{"formula": "the third transition state in the aqueous cleavage of the Ti-O bond of Ti(OH)3-OTi(OH)3 (a cluster model of TiO2) by oxalic acid", "case": "3 further explicit waters, etchant at 1 mol/L, a path on which the metal first binds the new group; at this point: Ti-O breaks", "xc": "B3LYP-D4/C-PCM", "Ti-O distance (bond to the leaving group) [Å]": 2.571, "magnitude of the imaginary frequency [cm-1]": 187}
{"formula": "second intermediate in the aqueous cleavage of the Ti-O bond of Ti(OSiH3)2(OH)-OSiH3 (a cluster model of a silicate of Ti) by H2O2 (keeping its O-O bond)", "case": "3 further explicit waters, etchant at 1 mol/L, a path on which the metal first binds the new group; at this point: with the bond whole and a new group other than water on the metal", "xc": "B3LYP-D4/C-PCM", "Ti-O distance (bond to the leaving group) [Å]": 1.882}
{"formula": "intermediate of the gas-phase ligand exchange Ir(acac)(CO)2 + TiCl4 → IrCl(CO)2 + Ti(acac)Cl3", "case": "singlet, with both the old and the new bonds; acac: acetylacetonate", "xc": "ωB97X-D3(BJ)", "Ti-O distance (bond that the reaction forms) [Å]": 1.91, "Ti-O Mayer bond order (bond that the reaction forms)": 0.94}
{"formula": "third transition state in the aqueous cleavage of the Ti-O bond of Ti(OH)3-OSi(OH)3 (a cluster model of a silicate of Ti) by HF2⁻", "case": "3 further explicit waters, etchant at 1 mol/L, a path on which the metal first binds the new group; at this point: H transfer", "xc": "B3LYP-D4/C-PCM", "Ti-O distance (bond to the leaving group) [Å]": 2.088, "magnitude of the imaginary frequency [cm-1]": 641}
{"formula": "the first intermediate in the aqueous cleavage of the Ti-O bond of Ti(OH)3-OTi(OH)3 (a cluster model of TiO2) by H3PO4", "case": "1 further explicit water, etchant at 1 mol/L, a path on which the metal first binds the new group; at this point: with the bond whole and a new group other than water on the metal", "xc": "B3LYP-D4/C-PCM", "Ti-O distance (bond to the leaving group) [Å]": 1.877}